Simulation summary

1. intermetallic ZrTiCu2 (Amm2), +0.8% isotropic strain within the (100) plane: PET-OMAD-S (machine-learned potential) cell volume per atom 15.5 A^3/atom
2. Al8P7Sb (Cm): PET-OMat-S (machine-learned potential) polycrystalline shear modulus in the Voigt-Reuss-Hill approximation 42.03 GPa, E_VRH 106.3 GPa
3. WMo2S4TeSe, nanosheet, isotropic in-plane strain of -1.5%: PBE theoretical band gap Eg 1.67 eV
4. Sc2Ge2Se5 (P-3m1): rev-vdW-DF2 cell volume per atom 23.5 A^3/atom
5. Ta2WMo2 (I4mm), +0.75% biaxial strain in the (001) plane: PBE cell volume per atom 16.8 A^3/atom
6. InS (indium sulfide) (P63/mmc), fixed InSe cell: HSE06@PBE theoretical band gap Eg 1.10 eV [measured: unstrained InS (orthorhombic, Pnnm): band gap 2.07 eV (4.2 K)]
7. As2Se3 (C2/m): PBE+D3(BJ) (remark: without LO-TO splitting) maximum zone-center phonon frequency (no LO-TO splitting) 242 cm^-1
8. InGa3Se2S2 (P3m1): PET-OMAD-S+D3(BJ) (machine-learned potential) cell volume per atom 22.6 A^3/atom
9. intermetallic AuCuSn2 (C2/m), uniaxial ε_[001] = -3%, ε⊥ = 0: PBE ⟨dNN⟩ 2.678 angstrom, shortest bond length from Au to its first coordination sphere 2.592 angstrom, maximum first-shell bond length around gold 2.853 angstrom
10. cubic perovskite SnTiO3, fixed PbTiO3 cell: WC directionally averaged hole effective mass (harmonic mean) 0.343 m_0
11. CuPbF6 (copper lead fluoride) (P-1): PBEsol theoretical band gap Eg 0.00 eV
12. Zr3Ti4N7 (zirconium titanium nitride) (C2/m), uniaxially strained by +0.8% along [001]: r2SCAN+SOC D(E) averaged from about 0.4 eV below to about 0.4 eV above EF 0.396 states/eV per atom